{"formula": "Co₂Ni₂Pt₃", "sg": "No. 8", "xc": "EAM (force field)", "bulk modulus [GPa]": 207}
{"formula": "Cd₈S₃SeTe₄", "sg": "No. 6", "xc": "TPSS", "calculated band gap [eV]": 0.24}
{"formula": "As₅Hf₂PY₄", "sg": "No. 8", "case": "uniaxially strained by +1.2% along [010]", "xc": "MACE-MPA-0 (machine-learned potential)", "volume [Å³ per atom]": 22.6}
{"formula": "F₆InNi", "sg": "No. 148", "case": "↑↓↑↓ spin stacking of (101̄0) planes", "xc": "DFT (r2SCAN)", "remark": "doubtful: it includes the strain energy of another functional's geometry", "energy relative to the ferromagnetic start [meV per Ni atom]": 86.86}
{"formula": "Rh5Sn3", "sg": "Cmmm", "case": "-3.6% biaxial strain in the (001) plane", "xc": "HLE17", "density of states within about 0.2 eV of the Fermi level [states/eV per atom]": 0.716}
{"formula": "Cd₃PbS₂Se₂", "sg": "No. 1", "case": "ordered, space group P1, 68% unlike pairs", "xc": "rev-vdW-DF2", "mean electron mass [electron masses]": 0.44}
{"formula": "MnIr3O8", "sg": "R-3m", "xc": "r²SCAN+rVV10", "remark": "doubtful", "reflectance at 589 nm [%]": 18.41, "refractive index at 589 nm": 1.932, "extinction coefficient at 589 nm": 0.935, "refractive index at 193 nm": 2.192, "extinction coefficient at 193 nm": 1.490}
{"formula": "CrF₆Nb", "sg": "No. 123", "case": "FM", "xc": "DFT (r2SCAN)", "net moment [μB per atom]": 0.20}